{"compound": "low-density amorphous InGaZnO4 (5.53 g/cm³)", "system": "H atom (neighbours Zn at 1.80 Å (which has 3 O), In at 1.87 Å (4 O); nearest O at 2.79 and 2.91 Å) at an O vacancy holding one H (charge 0; as H on metal; the missing O was bonded to 2 In and 1 Zn; nearest metals Zn at 1.9 Å, In at 2.2 Å, In at 2.2 Å, In at 3.2 Å and Zn at 3.2 Å)", "method": "r²SCAN", "remark": "a learned potential made the glass; it may ionize in a larger cell; this form is never the stable one in HSE06", "s contribution to the local spin moment in the PAW sphere [electrons]": 0.010}
{"compound": "amorphous Ga-Zn-O with Ga:Zn = 5:1", "system": "O atom (neighbours Ga at 1.83 Å (which has 4 O), Ga at 1.87 Å (4 O), Zn at 2.01 Å (4 O); H at 2.13 Å; 2.13 Å from the defect) at interstitial H (charge 0; as H on metal; nearest metals Zn at 1.9 Å, Ga at 1.9 Å, Ga at 2.2 Å, Ga at 2.9 Å and Zn at 2.9 Å)", "method": "r²SCAN", "remark": "a learned potential made the glass; this form is never the stable one in HSE06", "s contribution to the local spin moment in the PAW sphere [electrons]": 0.005, "p spin population ρp inside the atom's PAW sphere [electrons]": 0.099}
{"compound": "amorphous Ga-Zn-O with Ga:Zn = 2:1", "system": "O atom (neighbours Ga at 1.86 Å (which has 4 O), Ga at 1.89 Å (4 O), Ga at 2.20 Å (4 O); 1.62 Å from the defect) at an O vacancy (charge +1; the missing O was bonded to 3 Ga; nearest metals Ga at 1.6 Å, Ga at 1.9 Å, Ga at 2.1 Å, Zn at 3.2 Å and Ga at 3.2 Å)", "method": "LAK on r2SCAN geometries", "remark": "a learned potential made the glass; this form is never the stable one in HSE06", "s contribution to the local spin moment in the PAW sphere [electrons]": 0.013, "p spin population ρp inside the atom's PAW sphere [electrons]": 0.082}
{"compound": "a-In–Ga–Zn–O with cation ratio In:Ga:Zn = 1:3:2", "system": "In atom (neighbours O at 2.04, 2.16, 2.18, 2.21, 2.21 and 2.30 Å; nearest metal Ga at 2.98 Å; 4.09 Å from the defect) at interstitial H (charge 0; as H on metal; nearest metals Zn at 1.6 Å, Ga at 2.5 Å, Zn at 2.8 Å, Ga at 3.0 Å and In at 3.2 Å)", "method": "HSE06 on r2SCAN geometries", "remark": "a learned potential made the glass; the structure isn't a minimum in HSE06; this form is never the stable one in HSE06", "s contribution to the local spin moment in the PAW sphere [electrons]": -0.001, "p spin population ρp inside the atom's PAW sphere [electrons]": 0.000, "d component of the site-projected spin magnetisation (PAW sphere) [electrons]": 0.001}